Relaxed structures from a DFT study of an O vacancy near the interface of SiO2 on the polar faces of Al0.25Ga0.75N

They can include metastable forms and reference structures, such as a clean host or a free molecule. Learned potentials proposed many of the starting structures, and made any amorphous part.

A periodic cell (Al20Ga59H6N75O72Si33, charge +2), relaxed in r2SCAN:
265
Lattice="11.4786 0 0 -0.4415 11.4701 0 0.8757 -0.6175 24.9292" pbc="T T T"
N 8.491 7.171 0.491
N 2.294 8.826 0.451
N 4.629 11.051 0.573
N 9.404 4.143 0.677
N 6.244 4.884 0.742
N 3.301 5.706 0.708
N 0.161 6.431 0.702
N 5.423 7.928 0.673
N 1.036 3.378 0.848
N 7.783 10.322 0.838
N 1.871 0.396 0.884
N 10.375 1.121 0.931
N 7.227 1.892 0.866
N 10.748 9.549 0.85
N 4.135 2.685 0.954
Ga 8.034 5.394 1.242
Ga 10.292 7.698 1.224
Ga 4.096 9.292 1.201
Ga 6.789 0.073 1.343
Ga 3.747 0.833 1.288
Ga 11.156 4.683 1.329
Ga 1.924 7.015 1.255
Ga 7.217 8.512 1.297
Al 1.046 10.048 1.284
Ga 9.014 2.379 1.4
Ga 2.79 3.963 1.414
Al 5.025 6.167 1.362
Al 9.484 10.844 1.434
Al 0.592 1.644 1.463
Ga 5.914 3.158 1.493
N 8.042 5.431 3.237
N 1.981 6.995 3.249
N 10.28 7.706 3.212
N 4.114 9.211 3.216
N 1.104 9.965 3.206
N 6.782 0.072 3.303
N 3.735 0.837 3.275
N 0.629 1.628 3.33
N 11.175 4.671 3.281
N 5.018 6.204 3.269
N 7.167 8.472 3.253
N 9.448 10.781 3.313
N 8.98 2.386 3.352
N 5.919 3.188 3.41
N 2.818 3.979 3.355
Ga 0.173 6.464 3.85
Al 5.432 7.972 3.847
Ga 1.961 0.313 3.857
Ga 10.328 1.107 3.925
Ga 4.133 2.632 3.927
Ga 1.041 3.422 3.932
Ga 9.397 4.192 3.91
Al 6.328 4.957 3.907
Al 3.274 5.731 3.886
Ga 8.518 7.203 3.873
Al 2.391 8.741 3.865
Ga 10.784 9.486 3.852
Ga 7.667 10.258 3.907
Ga 4.579 11.005 3.901
Ga 7.216 1.856 3.96
N 1.957 0.323 5.815
N 6.34 4.944 5.814
N 3.251 5.734 5.796
N 0.197 6.429 5.836
N 8.529 7.216 5.839
N 5.429 8.003 5.771
N 2.418 8.716 5.804
N 10.778 9.495 5.816
N 10.328 1.089 5.877
N 7.204 1.814 5.91
N 4.135 2.619 5.881
N 1.012 3.426 5.874
N 9.45 4.188 5.868
N 7.635 10.286 5.885
N 4.611 10.989 5.884
Ga 0.635 1.603 6.439
Ga 8.988 2.378 6.446
Ga 2.81 3.936 6.421
Al 11.19 4.675 6.423
Al 1.941 6.954 6.389
Ga 10.31 7.713 6.416
Al 4.158 9.235 6.424
Ga 1.071 10.014 6.413
Ga 9.438 10.761 6.445
Al 6.773 0.064 6.471
Ga 3.715 0.817 6.468
Ga 5.912 3.16 6.481
Ga 8.092 5.433 6.503
Ga 5.027 6.219 6.474
Ga 7.188 8.477 6.472
N 11.188 4.643 8.316
N 1.948 6.922 8.303
N 6.771 0.073 8.39
N 0.674 1.561 8.399
N 8.987 2.355 8.386
N 2.859 3.89 8.364
N 10.28 7.733 8.376
N 4.203 9.206 8.35
N 1.084 10.074 8.394
N 9.446 10.746 8.431
N 3.688 0.85 8.457
N 5.891 3.187 8.458
N 8.056 5.404 8.476
N 5.088 6.206 8.484
N 7.15 8.441 8.461
Ga 2.399 8.73 8.845
Ga 10.347 1.112 8.934
Al 4.143 2.644 8.944
Ga 0.13 6.437 8.887
Al 1.96 0.343 9.026
Ga 7.222 1.867 9.028
Ga 1.075 3.393 8.956
Ga 9.435 4.131 9.016
Ga 3.307 5.651 8.998
Ga 10.817 9.477 8.993
Ga 7.639 10.236 8.975
Ga 4.577 11.005 9.02
Al 6.341 4.912 9.13
Ga 8.53 7.196 9.08
Al 5.431 7.962 9.111
N 4.117 2.68 10.801
N 0.16 6.484 10.821
N 2.372 8.656 10.772
N 10.36 1.11 10.889
N 1.06 3.352 10.878
N 1.961 0.367 11.023
N 7.277 1.838 11.003
N 9.468 4.039 10.955
N 3.238 5.702 11.001
N 8.549 7.19 11.047
N 10.855 9.512 11.028
N 7.689 10.228 10.955
N 6.347 4.885 11.118
Al 1.896 6.924 11.102
N 5.348 8.03 11.11
N 4.554 10.972 11.071
Ga 9.476 10.788 11.199
Ga 11.255 4.666 11.439
Ga 3.788 0.947 11.46
Al 0.602 1.645 11.512
Ga 1.196 9.992 11.523
Ga 6.813 0.064 11.589
Al 9.026 2.296 11.568
Ga 5.848 3.036 11.601
Ga 2.781 3.885 11.642
Ga 7.204 8.448 11.627
Al 3.932 9.257 11.591
Ga 8.193 5.348 11.668
Ga 10.347 7.696 11.709
Ga 4.993 6.173 11.805
O 2.545 9.6 13.049
O 5.198 1.961 13.089
O 11.81 1.812 13.217
H 2.817 3.789 13.163
O 11.514 5.175 13.183
H 10.465 7.819 13.244
O 9.165 1.948 13.298
O 7.096 -0.207 13.399
O 8.812 5.206 13.388
O 7.202 8.616 13.526
O 5.036 6.082 13.645
Si 10.519 2.067 14.111
Si 10.229 5.196 14.117
Si 6.789 9.949 14.224
Si 5.277 2.349 14.671
O 3.58 7.907 14.727
Si 2.899 9.355 14.655
O 6.419 3.516 14.774
O 4.003 10.529 14.82
O 10.425 3.663 14.885
Si 4.263 6.454 15.011
O 3.802 2.816 15.153
O 3.069 5.369 15.294
O 10.288 6.266 15.324
O 10.866 1.504 15.615
O 5.735 1.138 15.663
O 6.349 10.114 15.733
O 7.808 5.638 15.847
O 1.782 9.483 15.792
O 1.297 3.42 15.916
Si 2.859 3.886 15.911
Si 4.995 11.063 15.98
Si 7.161 4.15 16.068
Si 11.283 2.975 16.223
Si 9.043 6.607 16.308
O 5.144 6.604 16.398
O 8.746 8.216 16.368
O 8.266 3.114 16.637
O 10.905 9.711 16.63
O 6.032 4.312 17.214
Si 0.931 9.421 17.184
Si 9.458 9.383 17.276
O 4.388 10.724 17.404
O 8.523 10.701 17.447
O 3.242 3.868 17.451
O 10.634 3.262 17.649
Si 5.643 5.799 17.749
O 9.49 6.168 17.792
O 1.025 7.973 17.936
Si 9.046 3.014 18.065
O 1.407 10.583 18.228
O 6.971 6.354 18.529
O 8.872 1.56 18.703
Si 8.396 0.017 18.781
Si 3.19 4.679 18.835
O 4.473 5.679 18.848
O 9.79 8.902 18.784
Si 5.233 -0.361 18.945
O 6.808 -0.07 18.862
O 1.86 5.597 18.921
Si 8.443 5.793 18.978
O 8.515 4.162 19.074
O 4.487 1.037 19.256
Si 1.384 7.103 19.286
Si 1.613 -0.35 19.766
O 4.401 9.821 19.845
O 3.288 3.502 19.919
O 2.039 1.198 19.992
O 2.624 7.843 20.003
Si 9.864 9.85 20.116
O 8.541 10.771 20.109
O 11.092 10.895 20.099
Si 3.494 1.925 20.199
O 8.939 6.468 20.337
O 11.592 6.922 20.291
Si 3.223 9.148 20.747
O 2.043 10.259 20.817
Si 10.205 7.152 21.089
O 9.985 8.75 21.273
O 4.209 1.933 21.639
O 5.806 -0.201 22.044
O 3.624 8.707 22.256
Si 5.219 1.169 22.628
O 10.142 6.498 22.594
O 6.145 8.643 23.131
O 5.375 4.221 23.197
O 1.567 7.292 23.227
O 11.483 4.268 23.268
O 2.763 4.69 23.332
O 6.413 1.948 23.403
O 10.207 1.904 23.372
O 8.787 4.1 23.368
O 7.406 6.259 23.385
O 8.209 -0.56 23.547
O 1.567 0.871 23.499
O 4.67 6.624 23.533
Ga 6.021 10.385 23.485
O 8.729 8.334 23.566
Si 2.691 8.37 23.565
O 10.345 10.345 23.61
Ga 7.025 3.728 23.724
Ga 1.198 5.555 23.674
Si 8.96 6.75 23.685
O 1.962 9.838 23.7
O 4.156 0.564 23.773
Si 10.214 3.45 23.785
Si 4.213 5.078 23.829
Si 6.151 7.243 23.819
Ga 11.294 0.587 23.878
Si 8.868 9.862 23.994
Si 2.709 -0.085 24.055
H 8.067 1.247 24.769
H 1.941 2.741 24.752
H 11.572 9.03 24.758
H 5.127 2.118 24.871

A periodic cell (Al20Ga59H6N75O72Si33, charge +1, net moment 1 μB), relaxed in r2SCAN:
265
Lattice="11.4786 0 0 -0.4415 11.4701 0 0.8757 -0.6175 24.9292" pbc="T T T"
N 8.515 7.17 0.506
N 2.331 8.827 0.464
N 4.66 11.06 0.583
N 9.442 4.148 0.679
N 6.273 4.888 0.75
N 3.332 5.708 0.724
N 0.195 6.434 0.714
N 5.445 7.937 0.691
N 1.915 0.41 0.886
N 10.415 1.124 0.927
N 7.265 1.899 0.864
N 1.073 3.385 0.851
N 10.784 9.555 0.852
N 7.819 10.335 0.854
N 4.172 2.686 0.952
Ga 10.328 7.704 1.236
Ga 4.127 9.303 1.226
Ga 3.784 0.84 1.313
Ga 11.192 4.688 1.344
Ga 8.068 5.392 1.255
Ga 1.958 7.022 1.275
Ga 7.248 8.521 1.313
Al 1.085 10.058 1.288
Ga 6.822 0.085 1.355
Ga 9.055 2.384 1.404
Ga 2.827 3.964 1.427
Al 5.057 6.172 1.377
Al 9.525 10.85 1.444
Al 0.631 1.651 1.467
Ga 5.949 3.162 1.498
N 8.092 5.437 3.241
N 10.331 7.716 3.216
N 4.161 9.225 3.232
N 1.155 9.977 3.206
N 6.825 0.085 3.309
N 3.781 0.846 3.29
N 0.679 1.64 3.329
N 9.031 2.397 3.349
N 11.225 4.682 3.29
N 5.063 6.215 3.281
N 2.028 7.011 3.26
N 7.213 8.48 3.262
N 9.502 10.791 3.316
N 5.965 3.196 3.411
N 2.864 3.989 3.363
Ga 2.003 0.322 3.876
Ga 10.38 1.119 3.936
Ga 4.18 2.644 3.942
Ga 9.449 4.199 3.926
Al 6.379 4.965 3.911
Al 3.317 5.744 3.9
Ga 0.222 6.476 3.87
Ga 8.573 7.211 3.882
Al 5.479 7.986 3.868
Al 2.438 8.758 3.886
Ga 10.839 9.496 3.866
Ga 7.72 10.272 3.909
Ga 4.628 11.016 3.926
Ga 7.269 1.869 3.967
Ga 1.087 3.429 3.951
N 2.007 0.334 5.825
N 6.403 4.954 5.808
N 3.301 5.754 5.803
N 0.266 6.446 5.847
N 8.602 7.227 5.836
N 5.486 8.022 5.79
N 2.479 8.739 5.821
N 10.849 9.508 5.817
N 10.393 1.107 5.871
N 7.27 1.83 5.908
N 4.19 2.638 5.887
N 1.067 3.438 5.886
N 9.516 4.2 5.877
N 7.701 10.305 5.866
N 4.67 11.002 5.906
Ga 2.861 3.956 6.437
Al 11.256 4.697 6.446
Al 2.003 6.984 6.417
Ga 10.382 7.733 6.444
Al 6.849 0.078 6.474
Ga 3.761 0.835 6.48
Ga 0.69 1.612 6.477
Ga 9.06 2.385 6.468
Ga 5.975 3.171 6.483
Ga 8.156 5.447 6.508
Ga 5.086 6.223 6.467
Ga 7.27 8.5 6.464
Al 4.213 9.249 6.461
Ga 1.129 10.031 6.462
Ga 9.507 10.777 6.451
N 11.266 4.679 8.333
N 2.025 6.974 8.33
N 6.867 0.093 8.376
N 3.744 0.878 8.449
N 0.742 1.572 8.425
N 9.07 2.363 8.399
N 5.957 3.198 8.45
N 2.915 3.925 8.371
N 10.372 7.755 8.389
N 7.262 8.466 8.426
N 4.272 9.222 8.417
N 1.155 10.097 8.435
N 9.526 10.764 8.388
N 8.125 5.414 8.472
N 5.157 6.201 8.454
Al 4.199 2.669 8.935
Ga 0.219 6.472 8.941
Ga 2.441 8.766 8.941
Ga 10.412 1.081 9.008
Ga 7.299 1.886 9.024
Ga 1.133 3.405 8.979
Ga 9.515 4.144 9.02
Ga 3.365 5.689 9.016
Al 5.57 7.94 9.034
Ga 7.764 10.265 9.011
Ga 4.666 11.079 8.986
Al 2.029 0.363 9.095
Al 6.409 4.921 9.121
Ga 8.627 7.21 9.07
Ga 10.856 9.525 9.072
N 4.173 2.705 10.774
N 10.427 1.113 10.917
N 1.126 3.38 10.897
N 0.28 6.517 10.872
N 2.503 8.729 10.943
N 7.785 10.252 10.943
N 7.334 1.867 10.999
N 9.544 4.067 10.95
N 3.314 5.744 11.001
N 8.65 7.19 11.022
N 5.532 7.974 10.992
N 10.919 9.527 11.012
N 4.657 11.031 11.02
N 2.041 0.4 11.084
N 6.407 4.893 11.109
Al 1.998 6.982 11.239
Al 4.235 9.251 11.191
Ga 3.866 0.986 11.544
Al 0.648 1.669 11.546
Al 9.104 2.309 11.544
Ga 11.327 4.696 11.465
Ga 6.93 0.069 11.557
Ga 5.897 3.043 11.561
Ga 2.854 3.911 11.62
Ga 8.258 5.367 11.638
Ga 7.347 8.479 11.582
Ga 10.435 7.751 11.72
Ga 1.185 10.033 11.693
Ga 9.568 10.803 11.693
Ga 5.069 6.184 11.793
O 5.068 1.894 13.035
H 2.907 3.847 13.141
O 11.819 1.91 13.244
O 11.498 5.167 13.227
O 9.143 1.994 13.281
H 10.45 7.782 13.258
O 7.022 -0.208 13.384
O 8.778 5.191 13.381
O 1.544 9.626 13.444
O 7.19 8.597 13.473
O 4.989 6.134 13.637
Si 10.492 2.064 14.102
Si 10.187 5.189 14.122
Si 6.748 9.924 14.164
O 3.276 7.854 14.48
Si 5.125 2.282 14.625
O 6.282 3.442 14.715
Si 2.521 9.293 14.658
O 3.708 10.437 14.676
O 10.345 3.665 14.904
Si 4.091 6.503 14.927
O 3.667 2.782 15.127
O 2.971 5.343 15.236
O 10.201 6.259 15.333
O 5.528 1.022 15.566
O 10.794 1.498 15.617
O 6.101 9.995 15.607
O 7.676 5.658 15.769
Si 4.741 10.939 15.825
Si 2.751 3.878 15.887
O 1.184 3.433 15.966
Si 7.011 4.172 15.975
O 1.838 9.317 16.1
Si 11.167 2.974 16.237
Si 8.923 6.602 16.265
O 8.653 8.215 16.343
O 4.929 6.713 16.351
O 8.102 3.146 16.588
O 10.842 9.686 16.657
O 5.851 4.389 17.079
Si 9.369 9.381 17.247
Si 0.817 9.358 17.325
O 4.203 10.648 17.297
O 3.15 3.875 17.425
O 8.412 10.691 17.383
O 10.466 3.241 17.648
Si 5.476 5.862 17.662
O 9.333 6.149 17.759
Si 8.864 3.014 18.019
O 0.83 7.91 18.067
O 1.258 10.534 18.369
O 6.818 6.379 18.457
O 8.65 1.553 18.634
Si 8.236 -0.009 18.705
Si 5.067 -0.423 18.822
O 6.652 -0.17 18.76
Si 3.096 4.652 18.824
O 4.348 5.691 18.804
O 9.675 8.927 18.773
Si 8.274 5.79 18.934
O 8.32 4.156 19.034
O 1.748 5.534 18.987
O 4.346 0.988 19.152
Si 1.26 7.034 19.368
O 4.227 9.803 19.785
Si 1.489 -0.385 19.894
O 3.225 3.452 19.884
O 1.971 1.15 20.11
O 2.505 7.783 20.07
Si 9.717 9.855 20.118
O 8.402 10.787 20.05
Si 3.441 1.878 20.177
O 10.959 10.889 20.225
O 8.787 6.443 20.304
O 11.462 6.854 20.355
Si 3.12 9.11 20.759
O 1.921 10.192 20.919
Si 10.047 7.123 21.073
O 9.798 8.72 21.249
O 4.267 1.904 21.559
O 5.827 -0.228 22.042
O 3.623 8.685 22.244
Si 5.248 1.159 22.592
O 10.049 6.472 22.572
O 6.141 8.643 23.148
O 5.385 4.213 23.213
O 11.487 4.3 23.262
O 2.781 4.683 23.349
O 1.579 7.299 23.255
O 6.441 1.945 23.366
O 10.253 1.91 23.37
O 8.801 4.083 23.381
O 7.394 6.25 23.414
O 1.593 0.86 23.494
O 4.674 6.623 23.549
Ga 6.041 10.388 23.498
O 8.232 -0.563 23.552
O 8.718 8.33 23.612
Si 2.722 8.363 23.58
O 10.364 10.335 23.604
O 4.176 0.592 23.747
Ga 7.039 3.718 23.73
Ga 1.221 5.559 23.689
Si 8.942 6.745 23.716
O 2.01 9.838 23.727
Si 10.239 3.455 23.79
Si 4.23 5.075 23.85
Si 6.151 7.248 23.843
Ga 11.322 0.578 23.878
Si 8.891 9.862 24.011
Si 2.747 -0.078 24.057
H 8.106 1.25 24.768
H 1.98 2.755 24.755
H 11.609 9.031 24.761
H 5.149 2.108 24.868

A periodic cell (Al20Ga59H6N75O72Si33, charge -1, net moment 1 μB), relaxed in r2SCAN:
265
Lattice="11.4786 0 0 -0.4415 11.4701 0 0.8757 -0.6175 24.9292" pbc="T T T"
N 2.268 8.844 0.42
N 8.462 7.186 0.49
N 4.59 11.06 0.554
N 9.367 4.162 0.654
N 6.211 4.899 0.718
N 3.267 5.723 0.689
N 0.127 6.45 0.67
N 5.396 7.934 0.657
N 1.839 0.414 0.841
N 7.187 1.909 0.838
N 1.001 3.398 0.815
N 10.72 9.565 0.816
N 7.75 10.327 0.81
N 10.339 1.139 0.902
N 4.097 2.703 0.925
Ga 7.997 5.409 1.24
Ga 1.888 7.032 1.241
Ga 10.262 7.714 1.216
Ga 4.064 9.299 1.193
Ga 6.756 0.089 1.321
Ga 3.71 0.852 1.278
Ga 11.12 4.702 1.308
Ga 7.184 8.521 1.293
Al 1.017 10.066 1.26
Al 0.559 1.662 1.433
Ga 8.974 2.397 1.379
Ga 2.752 3.981 1.401
Al 4.988 6.178 1.356
Al 9.45 10.858 1.407
Ga 5.873 3.176 1.478
N 3.689 0.86 3.248
N 11.131 4.694 3.248
N 7.991 5.452 3.218
N 1.938 7.012 3.225
N 10.236 7.72 3.186
N 7.117 8.49 3.232
N 4.07 9.227 3.189
N 1.065 9.983 3.17
N 6.731 0.095 3.265
N 0.59 1.654 3.291
N 8.928 2.415 3.317
N 2.771 4.004 3.329
N 4.969 6.222 3.255
N 9.403 10.799 3.275
N 5.865 3.215 3.385
Ga 1.914 0.333 3.846
Ga 10.741 9.504 3.832
Ga 10.282 1.133 3.892
Ga 7.161 1.88 3.943
Ga 4.079 2.659 3.929
Ga 0.996 3.448 3.922
Ga 9.354 4.22 3.9
Al 6.277 4.979 3.912
Al 3.227 5.748 3.895
Ga 0.129 6.481 3.852
Ga 8.471 7.226 3.869
Al 5.384 7.991 3.852
Al 2.347 8.759 3.855
Ga 7.614 10.281 3.887
Ga 4.53 11.025 3.893
N 1.896 0.341 5.782
N 10.266 1.127 5.816
N 0.958 3.459 5.845
N 9.401 4.232 5.839
N 6.278 4.975 5.804
N 3.195 5.75 5.795
N 0.149 6.446 5.818
N 8.47 7.247 5.813
N 5.371 8.028 5.759
N 2.369 8.732 5.774
N 10.725 9.508 5.771
N 7.564 10.315 5.832
N 4.547 11.008 5.85
N 7.129 1.845 5.87
N 4.062 2.652 5.862
Ga 0.574 1.635 6.414
Ga 8.919 2.417 6.408
Al 11.142 4.695 6.445
Al 1.891 6.978 6.402
Ga 10.255 7.727 6.414
Al 4.102 9.258 6.442
Ga 1.016 10.025 6.404
Ga 9.373 10.789 6.387
Al 6.706 0.092 6.463
Ga 3.656 0.843 6.469
Ga 5.837 3.191 6.495
Ga 2.74 3.956 6.473
Ga 8.032 5.468 6.509
Ga 4.967 6.251 6.508
Ga 7.132 8.513 6.482
N 6.689 0.111 8.347
N 0.598 1.593 8.334
N 8.9 2.419 8.31
N 11.14 4.655 8.331
N 1.893 6.95 8.295
N 10.22 7.73 8.346
N 9.372 10.783 8.307
N 3.614 0.88 8.41
N 5.794 3.231 8.444
N 2.765 3.909 8.414
N 7.099 8.493 8.441
N 4.141 9.231 8.351
N 1.014 10.074 8.354
N 7.983 5.449 8.459
N 5.016 6.254 8.498
Ga 10.248 1.138 8.852
Ga 0.086 6.457 8.924
Ga 2.346 8.748 8.883
Ga 10.691 9.512 8.935
Al 1.881 0.371 8.973
Ga 7.148 1.906 8.999
Al 4.058 2.646 9.006
Ga 9.362 4.17 9.017
Ga 7.598 10.309 8.981
Ga 0.983 3.368 9.055
Al 6.271 4.954 9.145
Ga 3.232 5.683 9.058
Ga 8.463 7.243 9.104
Ga 4.495 11.049 9.075
Al 5.398 8.021 9.161
N 10.201 1.19 10.717
N 4.029 2.66 10.843
N 0.127 6.473 10.838
N 2.309 8.699 10.827
N 1.789 0.343 10.864
N 7.199 1.916 10.922
N 9.38 4.113 10.937
N 10.699 9.507 10.888
N 7.667 10.351 10.893
N 0.933 3.244 11.023
N 3.17 5.728 11.046
N 4.467 11.003 11.036
N 6.284 4.947 11.102
N 8.493 7.251 11.051
N 5.367 8.087 11.143
Al 1.836 6.96 11.233
Ga 1.004 10.017 11.25
Ga 9.465 10.889 11.388
Ga 6.717 0.135 11.542
Al 0.394 1.432 11.514
Al 8.945 2.357 11.513
Ga 11.166 4.657 11.506
Ga 5.783 3.088 11.573
Ga 3.625 0.928 11.75
Ga 2.717 3.841 11.689
Ga 8.126 5.421 11.691
Ga 10.289 7.733 11.7
Ga 7.254 8.626 11.728
Al 3.935 9.286 11.702
Ga 4.962 6.243 11.819
O 11.147 0.289 12.899
O 5.377 2.19 13.133
O 9.233 2.026 13.198
H 2.75 3.866 13.214
O 11.424 5.169 13.229
H 10.61 7.894 13.191
O 3 9.173 13.228
O 6.957 -0.053 13.305
O 8.737 5.336 13.402
O 7.901 9.158 13.402
O 5.011 6.23 13.661
Si 9.97 0.816 13.997
Si 7.632 10.598 14.127
Si 10.14 5.247 14.188
Si 5.401 2.408 14.717
Si 3.181 9.237 14.844
O 6.511 3.588 14.94
O 4.231 10.439 15.005
Si 4.365 6.367 15.132
O 3.893 2.785 15.181
O 10.239 3.953 15.158
O 10.227 6.521 15.225
O 10.824 1.416 15.263
O 3.127 5.303 15.288
O 3.742 7.833 15.358
O 1.291 3.257 15.576
O 6.873 10.425 15.575
O 5.858 1.183 15.672
Si 2.81 3.796 15.803
O 1.86 9.493 15.779
Si 11.209 2.89 15.861
Si 5.41 11.058 15.905
O 7.99 5.485 16.093
Si 7.33 3.992 16.256
O 5.393 6.266 16.414
Si 9.128 6.631 16.386
O 8.705 8.204 16.573
O 10.933 9.668 16.694
O 8.357 2.849 16.763
Si 1 9.4 17.15
O 3.052 3.808 17.389
Si 9.499 9.359 17.399
O 4.988 10.662 17.414
O 10.848 2.918 17.463
O 6.243 4.077 17.471
O 8.601 10.686 17.683
Si 5.822 5.596 17.837
O 9.703 6.223 17.849
O 1.101 7.968 17.958
Si 9.332 2.857 18.068
O 1.486 10.562 18.205
O 7.129 6.18 18.657
Si 3.216 4.623 18.75
O 4.538 5.569 18.81
O 9.146 1.518 18.938
O 1.94 5.593 18.943
O 9.908 8.867 18.894
Si 5.46 -0.375 18.96
Si 8.553 0.025 19.025
O 8.898 4.097 19.038
Si 8.671 5.707 18.992
O 4.529 0.941 19.163
O 6.975 0.076 19.252
Si 1.487 7.101 19.291
Si 1.721 -0.365 19.73
O 3.377 3.451 19.836
O 4.552 9.792 19.834
O 2.107 1.19 19.95
O 2.737 7.847 19.991
Si 3.58 1.878 20.097
Si 10.014 9.803 20.218
O 11.229 10.856 20.159
O 8.693 10.713 20.328
O 9.103 6.386 20.389
O 11.741 6.886 20.359
Si 3.349 9.155 20.717
O 2.195 10.286 20.782
Si 10.344 7.103 21.134
O 10.17 8.696 21.364
O 4.298 1.918 21.541
O 5.775 -0.238 22.069
O 3.665 8.71 22.258
Si 5.228 1.167 22.598
O 10.212 6.481 22.666
O 6.167 8.636 23.123
O 5.337 4.191 23.203
O 1.565 7.31 23.197
O 8.768 4.107 23.338
O 11.489 4.235 23.261
O 2.738 4.716 23.309
O 6.428 1.943 23.371
O 10.163 1.91 23.354
O 7.414 6.262 23.375
O 8.179 -0.556 23.537
O 1.528 0.886 23.465
O 4.682 6.611 23.503
O 8.736 8.337 23.53
Si 2.684 8.395 23.531
Ga 5.995 10.368 23.502
Ga 1.164 5.576 23.646
O 1.958 9.865 23.643
O 10.315 10.362 23.592
O 4.113 0.632 23.732
Ga 7.006 3.729 23.707
Si 8.969 6.758 23.682
Si 10.189 3.457 23.767
Si 4.19 5.083 23.816
Si 6.152 7.237 23.808
Ga 11.261 0.602 23.854
Si 2.686 -0.057 24.012
Si 8.842 9.865 23.97
H 8.021 1.266 24.742
H 1.906 2.77 24.719
H 11.544 9.037 24.724
H 5.072 2.137 24.843
